Computed values

Ba3 O9 Ti1 Zr2 (space group No. 164) by r2SCAN meta-GGA (remark: without LO-TO splitting) -> highest-frequency Γ mode without LO–TO splitting 783 cm^-1
Rb3P6N11 (space group P4132) by r2SCAN meta-GGA (remark: without LO-TO splitting) -> highest-frequency Γ mode without LO–TO splitting 1264 cm^-1
ZnIn2GeN4 (space group I-42m) by r2SCAN meta-GGA (remark: without LO-TO splitting) -> highest-frequency Γ mode without LO–TO splitting 698 cm^-1
C1 La1 N2 O2 Y1 (space group No. 156) by r2SCAN meta-GGA (remark: without LO-TO splitting) -> highest-frequency Γ mode without LO–TO splitting 2110 cm^-1
Pb2 Se5 (space group No. 1) by r²SCAN+rVV10 (remark: without LO-TO splitting) -> highest-frequency Γ mode without LO–TO splitting 250 cm^-1
Cu2 S1 Si1 Te3 Zn1 (space group No. 8) by r2SCAN meta-GGA (remark: without LO-TO splitting) -> highest-frequency Γ mode without LO–TO splitting 420 cm^-1
CaTi2O5 (space group C2) by r2SCAN meta-GGA (remark: has imaginary modes; without LO-TO splitting) -> highest-frequency Γ mode without LO–TO splitting 850 cm^-1
Ca1 Ge1 Ir1 O6 (space group No. 163) by r2SCAN meta-GGA (remark: without LO-TO splitting) -> highest-frequency Γ mode without LO–TO splitting 730 cm^-1
Li2 S4 Sn1 Sr1 (space group No. 121) by r2SCAN meta-GGA (remark: without LO-TO splitting) -> highest-frequency Γ mode without LO–TO splitting 365 cm^-1
As1 Cd1 K1 (space group No. 129) by r²SCAN+rVV10 (remark: without LO-TO splitting) -> highest-frequency Γ mode without LO–TO splitting 178 cm^-1
Ag1 N2 P1 (space group No. 122) by r2SCAN meta-GGA (remark: without LO-TO splitting) -> highest-frequency Γ mode without LO–TO splitting 1099 cm^-1
B3 Cd5 Cl1 O9 (space group No. 8) by r2SCAN meta-GGA (remark: without LO-TO splitting) -> highest-frequency Γ mode without LO–TO splitting 1329 cm^-1
As2 O7 Zn2 (space group No. 12) by r2SCAN meta-GGA (remark: has imaginary modes; without LO-TO splitting) -> highest-frequency Γ mode without LO–TO splitting 984 cm^-1
N2 Na1 Nb1 (space group No. 166) by r2SCAN meta-GGA (remark: has imaginary modes; without LO-TO splitting) -> highest-frequency Γ mode without LO–TO splitting 661 cm^-1
Ir2 S4 Zn1 (space group No. 227) by r2SCAN meta-GGA (remark: without LO-TO splitting) -> highest-frequency Γ mode without LO–TO splitting 404 cm^-1
Ba1 Co1 Nb1 O5 (space group No. 15) by r²SCAN+U (remark: has imaginary modes; without LO-TO splitting) -> highest-frequency Γ mode without LO–TO splitting 860 cm^-1
stillwellite-type BaBPO₅ by r2SCAN meta-GGA (remark: without LO-TO splitting) -> highest-frequency Γ mode without LO–TO splitting 1193 cm^-1
Br3 Nb1 Se1 (space group No. 13) by r²SCAN+rVV10 (remark: without LO-TO splitting) -> highest-frequency Γ mode without LO–TO splitting 334 cm^-1
tetragonal Lu₂Ge₂O₇ by r2SCAN meta-GGA (remark: without LO-TO splitting) -> highest-frequency Γ mode without LO–TO splitting 902 cm^-1
Bi1 F6 Y1 (space group No. 225) by r2SCAN meta-GGA (remark: without LO-TO splitting) -> highest-frequency Γ mode without LO–TO splitting 572 cm^-1
Ag2 Cu1 In1 S4 (space group No. 82) by r2SCAN meta-GGA (remark: without LO-TO splitting) -> highest-frequency Γ mode without LO–TO splitting 310 cm^-1
C₁₀H₁₄MnN₈O₂ (space group No. 2) by r²SCAN+rVV10 (remark: without LO-TO splitting) -> highest-frequency Γ mode without LO–TO splitting 3158 cm^-1
Bi3 In5 S12 (space group No. 12) by r2SCAN meta-GGA (remark: without LO-TO splitting) -> highest-frequency Γ mode without LO–TO splitting 338 cm^-1
NaC₃H₂O₃N₃·H₂O (space group No. 2) by r²SCAN+rVV10 (remark: without LO-TO splitting) -> highest-frequency Γ mode without LO–TO splitting 3556 cm^-1
atacamite (Cu₂(OH)₃Cl) by r2SCAN meta-GGA (remark: without LO-TO splitting) -> highest-frequency Γ mode without LO–TO splitting 3536 cm^-1
Ge1 Pt1 S4 (space group No. 12) by r²SCAN+rVV10 (remark: without LO-TO splitting) -> highest-frequency Γ mode without LO–TO splitting 368 cm^-1
Fe(NH3)2C2O4 (space group C2/c) by r²SCAN+U+rVV10 (remark: without LO-TO splitting) -> highest-frequency Γ mode without LO–TO splitting 3487 cm^-1
As1 Ba2 In1 S5 (space group No. 36) by r²SCAN+rVV10 (remark: has imaginary modes; without LO-TO splitting) -> highest-frequency Γ mode without LO–TO splitting 366 cm^-1
CsC₄O₃N₂H₄I (space group No. 2) by r2SCAN meta-GGA (remark: without LO-TO splitting) -> highest-frequency Γ mode without LO–TO splitting 3221 cm^-1
ordered Mg₀.₅Hg₀.₂₅Zn₀.₂₅Se (space group No. 121) by r²SCAN+rVV10 (remark: without LO-TO splitting) -> highest-frequency Γ mode without LO–TO splitting 292 cm^-1
F4 La2 Se1 (space group No. 166) by r2SCAN meta-GGA (remark: without LO-TO splitting) -> highest-frequency Γ mode without LO–TO splitting 356 cm^-1
Br3 Y1 (space group No. 148) by r²SCAN+rVV10 (remark: without LO-TO splitting) -> highest-frequency Γ mode without LO–TO splitting 222 cm^-1